Computed values

Within DD-PBE0 on r²SCAN geometries, an additional gallium atom in the amorphous Ta3N5 matrix (defect charge +3, ensemble average over cells) (remark: not checked against measurements; a learned potential made the glass; a lower path may be missing) is found to have an effective migration barrier over 10 Å, measured from the lowest site of 3.36 eV. the gas-phase reaction of copper N,N'-dimethylacetamidinate, Cu(Me-amd), with atomic hydrogen to form Cu(CH3NC(CH2)NCH3) and H2 (Me-amd: N,N'-dimethylacetamidinate) was studied in ωB97M-V//ωB97X-D3(BJ), where its transmission coefficient κ (Eckart tunneling, highest TS, 100 °C) equals 4.6, its transmission coefficient κ (Eckart tunneling, highest TS, 200 °C) equals 2.5, its transmission coefficient κ (Eckart tunneling, highest TS, 300 °C) equals 1.9 and its transmission coefficient κ (Eckart tunneling, highest TS, 400 °C) equals 1.6. WF6 adsorbed on bare tetragonal SrTiO3(001), SrO-ended (coverage 0.83 per nm², intact) was studied in r²SCAN+rVV10 (remark: the real surface's reconstruction is left out), where its length of the shortest adsorbate-to-surface F-Sr bond equals 2.56 angstrom, its length of the shortest adsorbate-to-surface W-O bond equals 1.78 angstrom and its largest change in W-F bond length on adsorption equals 0.139 angstrom. Within HISS, an O vacancy near the interface of SiO2 on the polar faces of Al0.25Ga0.75N (4.1 Å into the amorphous SiO2 from interface 2, the N face, (000-1), of Al0.25Ga0.75N against SiO2, at a site bonded to 2 Si) (remark: one site in one model; shallow levels aren't counted) is found to have a stable defect charge at E_F − E_V = 0, with E_V that of Al0.25Ga0.75N of 2 e and a charge state with the lowest formation energy for E_F at the CBM of Al0.25Ga0.75N of 0.00 e.